We ran r2SCAN on a freestanding 0.45-nm-thick (100)-oriented thin film of tantalum(IV) carbide in No. 225 (at 300 K, for charge transport in the [001] direction in a slab of 2 atomic planes) (remark: not checked against measurements) and found that its ballistic conductance per width G/W at -0.2 eV relative to the Fermi level is 5.21 G₀/nm, its ballistic conductance per width G/W at -0.1 eV relative to the Fermi level is 5.27 G₀/nm, its ballistic conductance per width G/W at +0.1 eV relative to the Fermi level is 5.97 G₀/nm and its ballistic conductance per width G/W at +0.2 eV relative to the Fermi level is 6.02 G₀/nm.
We ran PBEsol on a free-standing 2.2 nm thick (111) film of Ni in Fm-3m (11 atomic layers, 300 K, current along [1-21]) (remark: not checked against measurements) and found that its ballistic conductance per width G/W at -0.2 eV relative to the Fermi level is 43.9 G₀/nm, its ballistic conductance per width G/W at -0.1 eV relative to the Fermi level is 43.7 G₀/nm, its ballistic conductance per width G/W at +0.1 eV relative to the Fermi level is 45.6 G₀/nm and its ballistic conductance per width G/W at +0.2 eV relative to the Fermi level is 40.5 G₀/nm.
We ran RPBE on rescaled r2SCAN geometries on a free-standing 1.12 nm thick (101) film of CuAl2 in I4/mcm (18 atomic layers, both faces Al-terminated and cut 0.34 Å above the next Cu layer, with 4.3 F atoms/nm² adsorbed in an ordered layer on the top face, 300 K, current along [1-1-1]) (remark: not checked against measurements) and found that its ballistic conductance per width G/W at -0.2 eV relative to the Fermi level is 7.99 G₀/nm, its ballistic conductance per width G/W at -0.1 eV relative to the Fermi level is 7.31 G₀/nm, its ballistic conductance per width G/W at +0.1 eV relative to the Fermi level is 6.62 G₀/nm and its ballistic conductance per width G/W at +0.2 eV relative to the Fermi level is 6.82 G₀/nm.
When a free-standing 4.1 nm thick (001) film of TaAs in I41md (28 atomic layers, unlike faces with the top one Ta-terminated, 300 K, current along the more conductive in-plane <100> axis) is calculated with r2SCAN (remark: not checked against measurements; the relaxation wasn't fully converged; magnetic here, unlike the bulk, perhaps spuriously; its moments are unsure), the ballistic conductance per width G/W at -0.2 eV relative to the Fermi level is 12.2 G₀/nm, the ballistic conductance per width G/W at -0.1 eV relative to the Fermi level is 9.83 G₀/nm, the ballistic conductance per width G/W at +0.1 eV relative to the Fermi level is 5.39 G₀/nm and the ballistic conductance per width G/W at +0.2 eV relative to the Fermi level is 5.78 G₀/nm.
When a freestanding 3.95-nm-thick (111)-oriented thin film of elemental rhodium in No. 225 (at 300 K, for charge transport in the [1-21] direction in a slab of 18 atomic planes) is calculated with r2SCAN (remark: not checked against measurements; magnetic here, unlike the bulk, perhaps spuriously; functionals differ widely on its moments), the ballistic conductance divided by width (Gb/W) is 91.1 G₀/nm, the Sharvin conductance per unit cross section GSh/A is 1.79 ×10¹⁵ S/m², the ballistic conductance per area normalized to the bulk value is 0.774, the conductivity relative to bulk at the same constant relaxation time is 0.665 and the ratio of majority-spin to total ballistic conductance is 50 %.
We ran PBEsol + non-self-consistent spin-orbit coupling on rescaled r2SCAN geometries on a free-standing 2.95 nm thick (10-11) film of Re in P63/mmc (28 atomic layers, both faces Re-terminated and cut 0.35 Å above the next layer, 300 K, current along [11-2-3]) (remark: not checked against measurements) and found that its ballistic conductance divided by width (Gb/W) is 18.6 G₀/nm, its Sharvin conductance per unit cross section GSh/A is 0.491 ×10¹⁵ S/m², its ballistic conductance per area normalized to the bulk value is 0.497 and its conductivity relative to bulk at the same constant relaxation time is 0.232.
When a free-standing 2.2 nm thick (0001) film of NbSi2 in P6222 (10 atomic layers, 300 K, current along [11-20]) is calculated with PBEsol + non-self-consistent spin-orbit coupling on rescaled r2SCAN geometries (remark: not checked against measurements), the ballistic conductance per width G/W at -0.2 eV relative to the Fermi level is 9.99 G₀/nm, the ballistic conductance per width G/W at -0.1 eV relative to the Fermi level is 10.6 G₀/nm, the ballistic conductance per width G/W at +0.1 eV relative to the Fermi level is 10.3 G₀/nm and the ballistic conductance per width G/W at +0.2 eV relative to the Fermi level is 9.66 G₀/nm.
When a freestanding 1.91-nm-thick (001)-oriented thin film of rhodium monosilicide in No. 62 (24 atomic layers thick, terminated on each side by Si 0.93 Å above the next Rh plane before relaxation, current in the [100] direction at 300 K) is calculated with PBEsol on rescaled r2SCAN geometries (remark: not checked against measurements), the ballistic conductance per width G/W at -0.2 eV relative to the Fermi level is 3.82 G₀/nm, the ballistic conductance per width G/W at -0.1 eV relative to the Fermi level is 2.46 G₀/nm, the ballistic conductance per width G/W at +0.1 eV relative to the Fermi level is 3.73 G₀/nm and the ballistic conductance per width G/W at +0.2 eV relative to the Fermi level is 4.76 G₀/nm.
When a freestanding 1.84-nm-thick (11-20)-oriented thin film of cobalt metal in No. 194 (at 300 K, for charge transport in the [0001] direction in a slab of 15 atomic planes) is calculated with r2SCAN on rescaled PBEsol geometries (remark: not checked against measurements; a lower magnetic state may have been missed), the ballistic conductance per width G/W at -0.2 eV relative to the Fermi level is 24.7 G₀/nm, the ballistic conductance per width G/W at -0.1 eV relative to the Fermi level is 24.3 G₀/nm, the ballistic conductance per width G/W at +0.1 eV relative to the Fermi level is 26.2 G₀/nm and the ballistic conductance per width G/W at +0.2 eV relative to the Fermi level is 27.9 G₀/nm.
We ran r2SCAN on a freestanding 0.39-nm-thick (010)-oriented thin film of AlCu3 in No. 59 (a shorter than b, 3 atomic layers, Al/Cu-terminated on both faces, 300 K, current along [100]) (remark: not checked against measurements) and found that its ballistic conductance divided by width (Gb/W) is 6.30 G₀/nm, its Sharvin conductance per unit cross section GSh/A is 1.27 ×10¹⁵ S/m², its ballistic conductance per area normalized to the bulk value is 1.21 and its conductivity relative to bulk at the same constant relaxation time is 1.03.
We ran PBEsol on rescaled r2SCAN geometries on a free-standing 0.61 nm thick (112) film of Pt2Si in I4/mmm (3 atomic layers, 300 K, current along [11-1]) (remark: not checked against measurements) and found that its ballistic conductance per width G/W at -0.2 eV relative to the Fermi level is 5.02 G₀/nm, its ballistic conductance per width G/W at -0.1 eV relative to the Fermi level is 5.22 G₀/nm, its ballistic conductance per width G/W at +0.1 eV relative to the Fermi level is 6.27 G₀/nm and its ballistic conductance per width G/W at +0.2 eV relative to the Fermi level is 6.91 G₀/nm.
We ran r2SCAN on a freestanding 1.96-nm-thick (0001)-oriented thin film of tantalum heminitride in No. 164 (12 atomic layers thick, terminated on each side by Ta 1.26 Å above the next N plane before relaxation, current in the [11-20] direction at 300 K) (remark: not checked against measurements) and found that its ballistic conductance per width G/W at -0.2 eV relative to the Fermi level is 12.8 G₀/nm, its ballistic conductance per width G/W at -0.1 eV relative to the Fermi level is 14.5 G₀/nm, its ballistic conductance per width G/W at +0.1 eV relative to the Fermi level is 14.8 G₀/nm and its ballistic conductance per width G/W at +0.2 eV relative to the Fermi level is 15.1 G₀/nm.
We ran RPBE on rescaled r2SCAN geometries on a freestanding 0.71-nm-thick (111)-oriented thin film of metallic silver in No. 225 (3 layers of atoms, upper face decorated with ordered chlorine adatoms (6.9 nm⁻²), J ∥ [10-1], T = 300 K) (remark: not checked against measurements; the adsorbed atoms are so close that they probably repel and overlap) and found that its ballistic conductance divided by width (Gb/W) is 5.79 G₀/nm, its Sharvin conductance per unit cross section GSh/A is 0.616 ×10¹⁵ S/m², its ballistic conductance per area normalized to the bulk value is 0.711, its conductivity relative to bulk at the same constant relaxation time is 0.465 and its ballistic conductance normalised by that of the bare film for the same transport direction is 0.679.
We ran RPBE on rescaled r2SCAN geometries on a freestanding 1.19-nm-thick (101)-oriented thin film of moly disilicide in No. 139 (12 atomic layers thick, terminated on each side by Si 0.99 Å above the next Mo plane before relaxation, ordered top-side Cl adsorption at 7.4×10¹⁴ atoms/cm², [1-1-1] transport at 300 K) (remark: not checked against measurements; the adsorbed atoms are so close that they probably repel and overlap) and found that its ballistic conductance divided by width (Gb/W) is 3.45 G₀/nm, its Sharvin conductance per unit cross section GSh/A is 0.223 ×10¹⁵ S/m², its ballistic conductance per area normalized to the bulk value is 1.54, its conductivity relative to bulk at the same constant relaxation time is 0.848 and its ballistic conductance normalised by that of the bare film for the same transport direction is 0.547.
When a freestanding 2.86-nm-thick (001)-oriented thin film of Al3Ru2 in No. 139 (20 atomic layers thick, terminated on each side by Al 1.26 Å above the next Ru plane before relaxation, current in the [010] direction at 300 K) is calculated with RPBE on rescaled r2SCAN geometries (remark: not checked against measurements), the ballistic conductance per width G/W at -0.2 eV relative to the Fermi level is 21.0 G₀/nm, the ballistic conductance per width G/W at -0.1 eV relative to the Fermi level is 19.1 G₀/nm, the ballistic conductance per width G/W at +0.1 eV relative to the Fermi level is 16.7 G₀/nm and the ballistic conductance per width G/W at +0.2 eV relative to the Fermi level is 15.6 G₀/nm.
We ran PBEsol + non-self-consistent spin-orbit coupling on rescaled r2SCAN geometries on a freestanding 0.78-nm-thick (101)-oriented thin film of ditantalum silicide in No. 140 (12 atomic layers thick, terminated on each side by Ta 0.34 Å above the next Si plane before relaxation, current in the [010] direction at 300 K) (remark: not checked against measurements) and found that its ballistic conductance divided by width (Gb/W) is 2.89 G₀/nm, its Sharvin conductance per unit cross section GSh/A is 0.287 ×10¹⁵ S/m², its ballistic conductance per area normalized to the bulk value is 1.12 and its conductivity relative to bulk at the same constant relaxation time is 0.568.
We ran RPBE on rescaled r2SCAN geometries on a freestanding 0.32-nm-thick (11-20)-oriented thin film of dipalladium silicide in No. 189 (asymmetric slab of 5 atomic layers, Pd-terminated top surface cut 0.44 Å above the next Pd plane, T = 300 K, transport along [0001]) (remark: not checked against measurements) and found that its ballistic conductance per width G/W at +0.1 eV relative to the Fermi level is 1.55 G₀/nm.
When a free-standing 0.21 nm thick (01-12) film of Pt2Al3 in P-3m1 (3 atomic layers, 300 K, current along [01-1-1]) is calculated with PBEsol + non-self-consistent spin-orbit coupling on rescaled r2SCAN geometries (remark: not checked against measurements; very sensitive to the Fermi level), the ballistic conductance per width G/W at -0.2 eV relative to the Fermi level is 0.419 G₀/nm, the ballistic conductance per width G/W at -0.1 eV relative to the Fermi level is 0.392 G₀/nm, the ballistic conductance per width G/W at +0.1 eV relative to the Fermi level is 1.08 G₀/nm and the ballistic conductance per width G/W at +0.2 eV relative to the Fermi level is 1.43 G₀/nm.
We ran PBEsol on rescaled r2SCAN geometries on a freestanding 1.11-nm-thick (001)-oriented thin film of nickel monosilicide in No. 62 (16 atomic layers thick, terminated on each side by Si 0.59 Å above the next Ni plane before relaxation, ordered top-side F adsorption at 5.9×10¹⁴ atoms/cm², [010] transport at 300 K) (remark: not checked against measurements) and found that its ballistic conductance per width G/W at -0.2 eV relative to the Fermi level is 7.59 G₀/nm, its ballistic conductance per width G/W at -0.1 eV relative to the Fermi level is 8.27 G₀/nm, its ballistic conductance per width G/W at +0.1 eV relative to the Fermi level is 7.90 G₀/nm and its ballistic conductance per width G/W at +0.2 eV relative to the Fermi level is 7.36 G₀/nm.
When a free-standing 0.74 nm thick (10-11) film of VSi2 in P6222 (16 atomic layers, both faces Si-terminated and cut 0.60 Å above the next Si layer, 300 K, current along [11-2-3]) is calculated with r2SCAN (remark: not checked against measurements; magnetic here, unlike the bulk, perhaps spuriously; functionals differ widely on its moments), the ballistic conductance per width G/W at -0.2 eV relative to the Fermi level is 2.83 G₀/nm, the ballistic conductance per width G/W at -0.1 eV relative to the Fermi level is 2.44 G₀/nm, the ballistic conductance per width G/W at +0.1 eV relative to the Fermi level is 2.42 G₀/nm and the ballistic conductance per width G/W at +0.2 eV relative to the Fermi level is 2.60 G₀/nm.
When a freestanding 1.05-nm-thick (11-20)-oriented thin film of Al3Pd2 in No. 164 (at 300 K, for charge transport in the [0001] direction in a slab of 5 atomic planes) is calculated with r2SCAN (remark: not checked against measurements), the ballistic conductance per width G/W at -0.2 eV relative to the Fermi level is 8.01 G₀/nm, the ballistic conductance per width G/W at -0.1 eV relative to the Fermi level is 7.21 G₀/nm, the ballistic conductance per width G/W at +0.1 eV relative to the Fermi level is 6.03 G₀/nm and the ballistic conductance per width G/W at +0.2 eV relative to the Fermi level is 5.92 G₀/nm.
When a free-standing 2.9 nm thick (100) film of AuAl2 in Fm-3m (19 atomic layers, both faces Al-terminated, 300 K, current along [011]) is calculated with RPBE on rescaled r2SCAN geometries (remark: not checked against measurements), the ballistic conductance per width G/W at -0.2 eV relative to the Fermi level is 26.9 G₀/nm, the ballistic conductance per width G/W at -0.1 eV relative to the Fermi level is 27.0 G₀/nm, the ballistic conductance per width G/W at +0.1 eV relative to the Fermi level is 27.8 G₀/nm and the ballistic conductance per width G/W at +0.2 eV relative to the Fermi level is 24.6 G₀/nm.
When a free-standing 2.98 nm thick (001) film of TiSi2 in Fddd (with a the shortest axis and c the longest, 14 atomic layers, with 5.1 H atoms/nm² adsorbed in an ordered layer on the top face, 300 K, current along [100]) is calculated with RPBE on rescaled r2SCAN geometries (remark: not checked against measurements), the ballistic conductance divided by width (Gb/W) is 20.9 G₀/nm, the Sharvin conductance per unit cross section GSh/A is 0.537 ×10¹⁵ S/m², the ballistic conductance per area normalized to the bulk value is 0.812, the conductivity relative to bulk at the same constant relaxation time is 0.640 and the ballistic conductance normalised by that of the bare film for the same transport direction is 0.984.
When a freestanding 1.12-nm-thick (110)-oriented thin film of wolfram in No. 229 (5 layers of atoms, upper face decorated with ordered fluorine adatoms (7 nm⁻²), J ∥ [1-1-1], T = 300 K) is calculated with PBEsol on rescaled r2SCAN geometries (remark: not checked against measurements), the ballistic conductance per width G/W at -0.2 eV relative to the Fermi level is 13.7 G₀/nm, the ballistic conductance per width G/W at -0.1 eV relative to the Fermi level is 13.6 G₀/nm, the ballistic conductance per width G/W at +0.1 eV relative to the Fermi level is 15.3 G₀/nm and the ballistic conductance per width G/W at +0.2 eV relative to the Fermi level is 16.1 G₀/nm.